the gas-phase dissociative ionization e⁻ + NbCl4(NHtBu) → NbCl4 + NHtBu⁺ (rearranged) + 2 e⁻
functional: PBE0-D3(BJ)//ωB97X-D3(BJ)
remark: not checked against measurements
thermochemical threshold energy at 0 K: 7.54 eV

gas-phase EI fragmentation In(SiCl3)Cl2 + e⁻ → [In(SiCl3)Cl]⁺ + Cl + 2e⁻
functional: CCSD(T)//ωB97X-D3(BJ)
remark: not checked against measurements
thermochemical threshold energy at 0 K: 10.89 eV

gas-phase dissociative electron attachment e⁻ + Sn(hmds)(OH) → Sn(hmds) + OH⁻, hmds: bis(trimethylsilyl)amido
functional: ωB97M-V//ωB97X-D3(BJ)
remark: not checked against measurements
thermochemical threshold energy at 0 K: 2.31 eV

gas-phase dissociative ionization e⁻ + YCl2(NMe2) → YCl2⁺ + NMe2 + 2 e⁻
functional: B2GP-PLYP-D3(BJ)//ωB97X-D3(BJ)
remark: not checked against measurements
thermochemical threshold energy at 0 K: 10.42 eV

gas-phase dissociative ionization e⁻ + Zr(NMe2)3(OSiH3) → Zr(NMe2)2(OSiH3) + NMe2⁺ (rearranged) + 2 e⁻
functional: r2SCAN-D4//ωB97X-D3(BJ)
remark: not checked against measurements
thermochemical threshold energy at 0 K: 9.54 eV

Cr(C2H4)(CO)3⁻ + CO channel of dissociative attachment to Cr(C2H4)(CO)4 in the gas phase
functional: r2SCAN-D4//ωB97X-D3(BJ)
remark: not checked against measurements; the double hybrid and the other functionals disagree
thermochemical threshold energy at 0 K: -0.04 eV

gas-phase dissociative ionization e⁻ + AsMe2(tBu) → AsMe(tBu)⁺ + CH3 + 2 e⁻
functional: PBE0-D3(BJ)//ωB97X-D3(BJ)
remark: not checked against measurements
thermochemical threshold energy at 0 K: 9.95 eV

gas-phase ion-pair formation e⁻ + GeMe3(NMe2) → GeMe3⁻ + NMe2⁺ (rearranged) + e⁻
functional: r2SCAN-D4//ωB97X-D3(BJ)
remark: not checked against measurements
thermochemical threshold energy at 0 K: 7.80 eV

gas-phase dissociative ionization e⁻ + ZrH(vinyl)3 → Zr(vinyl)3⁺ (rearranged) + H + 2 e⁻
functional: PBE0-D3(BJ)//ωB97X-D3(BJ)
remark: not checked against measurements
thermochemical threshold energy at 0 K: 8.31 eV

gas-phase dissociative ionization e⁻ + PtMe3(NH2) → PtMe3 + NH2⁺ + 2 e⁻
functional: CCSD(T)//ωB97X-D3(BJ)
remark: not checked against measurements
thermochemical threshold energy at 0 K: 13.79 eV

the gas-phase dissociative ionization e⁻ + Ta(NEt)Cl3 → Ta(NEt)Cl2 + Cl⁺ + 2 e⁻
functional: CCSD(T)//ωB97X-D3(BJ)
remark: not checked against measurements
thermochemical threshold energy at 0 K: 17.77 eV

gas-phase ion-pair formation e⁻ + CoH(cod) → Co(cod)⁺ + H⁻ + e⁻, cod: 1,5-cyclooctadiene
functional: ωB97M-V//ωB97X-D3(BJ)
remark: not checked against measurements; a ground state's spin is unsure
thermochemical threshold energy at 0 K: 7.17 eV

gas-phase ion-pair formation e⁻ + CrCp(CO)2(NO) → CrCp(CO)(NO)⁻ + CO⁺ + e⁻
functional: PBE0-D3(BJ)//ωB97X-D3(BJ)
remark: not checked against measurements; the double hybrid and the other functionals disagree
thermochemical threshold energy at 0 K: 14.34 eV

gas-phase ion-pair formation e⁻ + In(MeCp)Me → InMe⁺ + MeCp⁻ + e⁻
functional: CCSD(T)//ωB97X-D3(BJ)
remark: not checked against measurements
thermochemical threshold energy at 0 K: 6.90 eV

gas-phase dissociative electron attachment e⁻ + GeCl2(OEt) → GeCl2⁻ + OEt
functional: CCSD(T)//ωB97X-D3(BJ)
remark: not checked against measurements; a structure keeps a stray imaginary mode
thermochemical threshold energy at 0 K: 0.33 eV

gas-phase ion-pair dissociation e⁻ + MgH(NiPr2) → Mg(NiPr2)⁺ (rearranged) + H⁻ + e⁻
functional: B2GP-PLYP-D3(BJ)//ωB97X-D3(BJ)
remark: not checked against measurements
thermochemical threshold energy at 0 K: 8.86 eV